Simulation summary

[GGA-PBEsol] Na2Au2SnPbO4 in C2: electron effective mass = 0.42 m_e
[r²SCAN] CaKO4RbSn in P2/m, #10: electron effective mass = 0.35 m_e
[TASK] AsBaCdH in P4/nmm, #129: electron effective mass = 0.24 m_e
[GGA-PBEsol] F2O3Sr2Ti in P4/nmm, #129: electron effective mass = 0.82 m_e
[TASK] CsKBr2 in R-3m: electron effective mass = 0.44 m_e
[DFT-LDA] As4Ge2MgZn in I-4, #82: electron effective mass = 0.03 m_e
[TASK] CrLu2O6 in I-42m, #121 (remark: doubtful): electron effective mass = 1.76 m_e
[MGGAC] AlAs2GaIn2Sb2 in P1, #1 (remark: doubtful): electron effective mass = 0.11 m_e